Task: estimate the r2SCAN+rVV10 result for CH₄ adsorption on clean Ia-3 Y₂O₃(111) (coverage 0.52 per nm², intact).
Answer: closest bonding distance of adsorbate C to surface Y 3.21 Å and largest change in C-H bond length on adsorption 0.006 Å